First-principles data

rutile-type SiO2(110) slab, 11.9 Å thin film
functional: LDA
EA: 4.3 eV
experiment: SiO2 (amorphous): electron affinity 0.9 eV (300 K, approximate)

platinum sulfide (PtS2) (P-3m1, #164), 2D form, thickness of 2 layers
functional: LDA+SOC
EA: 5.0 eV